Simulation summary

Within rev-vdW-DF2//r2SCAN+rVV10, the reaction SiH2CH3* → SiH2* + CH3* (decomposition of an adsorbed fragment; the group's CH3 moves to a surface Si atom that is two bonds from its site, and its Si atom bonds to a surface Si atom that is bonded to its site) at two neighbouring rebonded atoms at a step's foot (Si-SiH2CH3 and Si-H) on otherwise clean Si(001)-2×1 with rebonded SB steps (4.73 nm² cell) (remark: r2SCAN+rVV10 missed its lab check on barriers; a bare dimer is flat rather than buckled in some state; its electronic state is in doubt; the steps were kept buckled, though a level form with spins is lower in some methods) is found to have an activation barrier of 1.05 eV and a barrier for the reverse reaction of 1.74 eV.
Within ωB97M-V/SMD//B3LYP-D4 with no outer waters, [Hf(C3H6NO3)(OH)3(H2O)] dissolved in water (distorted octahedral, singlet, ligand bound by 1 alcohol O and 1 carboxyl O, protonated at amine N; ligand, in any protonation state: L-serinate) is found to have a Wiberg bond order from Hf to the ligand's alcohol O of 0.71, a WBI(Hf–O_carboxyl) of 0.39, a WBI_min(Hf–OH) of 0.77, a largest Hf–O(hydroxo) Wiberg bond index of 0.80 and a Wiberg bond index between hafnium and the aqua ligand of 0.23.
Nb on Hf's site next to Sn on Hf's site in monoclinic HfO2 (space group P21/c) (charge 0, spin 1/2, about C1 symmetry, nucleus: Hf with 7 O at 2.05 to 2.26 Å, 4.04 Å from the atom with the most spin) was studied in r2SCAN on HSE06 geometries (remark: hardly checked against measurements for such a metal; the isotropic part lacks core polarization), where its isotropic hyperfine coupling constant of ¹⁷⁷Hf equals 5.79 MHz and its ¹⁷⁷Hf anisotropic hyperfine parameter b (A∥ = a + 2b) equals 0.57 MHz.
Al on Zr's site in HfZrO4 (space group Pc) (polar orthorhombic phase, Hf and Zr in alternate (001) planes, charge -1, C1 symmetry, atom: the defect's Al, with 6 O as neighbours) was studied in HSE06 at r2SCAN's lattice, where its largest wavenumber from the one-atom partial Hessian (rest of the 96-site supercell frozen, one k-point) equals 369 cm⁻¹.
Within r2SCAN + harmonic transition-state theory, a Si dangling bond (backed by two Si and one Ge, a centre of the Pb family) near the interface of SiO2 on Si0.5Ge0.5(001) strained to Si (0.9 Å into the Si0.5Ge0.5 from interface 1, total charge 0, reaction: Si-H + HF → Si-F + H2) (remark: one path at one site in one model; the products have a lower arrangement; only H's modes are counted; no tunnelling; not checked against measurements) is found to have a KIE (kH/kD) of the reverse reaction at 125 °C of 2.0 and a KIE (kH/kD) of the reverse reaction at 400 °C of 2.0.
the reaction Zr(CH3O)(MeCp)(CH3)* → Zr(CH3O)(CH3)* + (MeCp)* on Al-terminated D023-ZrAl3(110) was studied in r2SCAN+rVV10//rev-vdW-DF2 (remark: this method puts whole depositions too far uphill), where its reaction energy with each species adsorbed separately equals 0.96 eV.
Within DFT-HSE06, the H_i-La_Zr complex in ZrSiO4 (space group #141) (lowest formation energy configuration for each q) (remark: the supercell may bias an open shell's anisotropy; not checked against measurements) is found to have a formation enthalpy change ΔHf of the defect (q = +2, EF = E_VBM) at -1.5% hydrostatic volumetric strain of 415 meV, a formation enthalpy change ΔHf of the defect (q = +2, EF = E_VBM) at +1.5% hydrostatic volumetric strain of -410 meV, a strain-induced shift in formation energy under -2% in-plane biaxial strain on (001), q = +2, EF = E_VBM of 554 meV, a strain-induced shift in formation energy under +2% in-plane biaxial strain on (001), q = +2, EF = E_VBM of -460 meV, a ΔE_form (-1% strain, uniaxial stress ∥ [100], q = +2, EF at VBM, most stable orientation) of 108 meV and a ΔE_form (+1% strain, uniaxial stress ∥ [100], q = +2, EF at VBM, most stable orientation) of -140 meV.
The reaction 1/2 O2(g) → O(surface) on O adsorbed at 18.8 per nm² on Ge(100)-(2×1) with one H terminating each dimer atom (A = 1.28 nm² per surface cell) was studied in rev-vdW-DF2//r2SCAN+rVV10 (remark: r2SCAN+rVV10 missed its lab check on metals; a rebuilt layer, which a real surface needn't reach), where its average reaction energy from zero to this coverage equals -2.57 eV and its average reaction energy from 12.5 per nm² to this coverage equals -2.43 eV.
Within RPBE//rev-vdW-DF2, PF(ads) → F(ads) + P(ads) on the Mo/Si-terminated (110) surface of the tetragonal phase of MoSi2 (remark: not checked against measurements) is found to have a reaction energy with each species adsorbed separately of -1.29 eV.
an MFM capacitor at 0 V (ferroelectric: tetragonal P4mm BaTiO3 (001), both electrodes: Ag (001)) (17 cation planes, BaO termination, fcc Ag electrodes adopting the film's in-plane lattice, abrupt single-domain model) was studied in self-consistent HSE06 on r2SCAN+rVV10 geometries (remark: the same calculation in HSE06 missed its lab check; sensitive to the k-mesh; a hybrid is unreliable in the metal), where its electron Schottky barrier height with polarization pointing away from the interface equals 1.82 eV, its Schottky barrier for electrons ΦBn (P toward the contact) equals 0.97 eV, its hole Schottky barrier height with polarization pointing away from the interface equals 1.49 eV and its hole Schottky barrier height with polarization pointing toward the interface equals 2.34 eV.
Ca on Al's site next to Sc on Al's site in wurtzite AlN (space group P63mc) (charge +1, spin 1, about Cs symmetry, nucleus: Ca with 5 N at 2.18 to 2.75 Å, part of the defect, 2.22 Å from the atom with the most spin) was studied in PBEsol on HSE06 geometries, where its ⁴³Ca quadrupolar coupling constant CQ equals -2.56 MHz and its site spin magnetisation (Voronoi-cell integration) equals 0.090 electrons.
Within RPBE//rev-vdW-DF2, the loss of one H atom from adsorbed SiH4 to the Mo(110) surface, leaving SiH3* and H*, at an iodine precoverage of 6.2 atoms per nm² (lateral cell area: 1.12 nm²) (remark: the saddle is mainly another motion than the bond's breaking; the clean surface's value is doubtful; it binds differently on the clean surface) is found to have a ΔΔE_TS (covered − clean, each vs. gas phase) of 2.59 eV.